First-principles data

crystal, space group, system, functional, remark, result
orthorhombic Cl₄MgNa₂, #74, -, r²SCAN+rVV10, -, average volume per atom 24.1 A^3/atom
rhombohedral CsO₁₂P₃Ti₂, #167, -, DFT-HSE06, -, average volume per atom 13.2 A^3/atom
hexagonal CInNbTa, #194, "(0001) slab, sites: 2", "RPA, on RPBE's structures", -, RPA adsorption energy of CO -0.04 eV
orthorhombic ordered Mg₀.₅Hg₀.₅Te, #26, -, r²SCAN+rVV10, -, net magnetization 0.00 μ_B/atom
TlSn2Sb, I-42d, -, DFT-r2SCAN, -, average volume per atom 36.9 A^3/atom
orthorhombic Cs₂HfS₄, #63, -, r²SCAN+rVV10, -, average volume per atom 30.2 A^3/atom
rhombohedral BiO₆Y₃, #148, -, HSEsol, -, net magnetization 0.00 μ_B/atom
tetragonal AcAl₂, #141, -, DFT-r2SCAN, -, average volume per atom 27.9 A^3/atom
Cd4In5Ga3S16, R-3m, -, DFT-r2SCAN, -, average volume per atom 22.1 A^3/atom
monoclinic Al₂Ge₃Te₃Zn, #12, -, DFT-r2SCAN, -, average volume per atom 28.5 A^3/atom
hexagonal HfN₂W, #194, -, DFT-r2SCAN, -, formation energy -0.83 eV per atom
Pb16PtZr16O47, P1, (110) surface, DFT-r2SCAN, may be polar, surface energy σ 0.89 J m⁻²
Mn4Al7, I4/mmm, -, DFT-r2SCAN, -, maximum local magnetic moment 3.12 μB; Js 0.00 T; magnitude of the spin polarisation of the Fermi-level density of states 0.00 %; energetic preference for ferromagnetism over the lowest-lying alternative ordering -35 meV per magnetic atom
monoclinic Mo₃Nb₂O₁₄, #5, -, DFT-HSE06, -, net magnetization 0.00 μ_B/atom
tetragonal GeO₄PdRb₂, #84, (112) slab, DFT-r2SCAN, -, surface energy σ 0.70 J m⁻²
trigonal F₃Ga₈O₁₂Rh, #147, -, DFT-HSE06, -, theoretical band gap 3.42 eV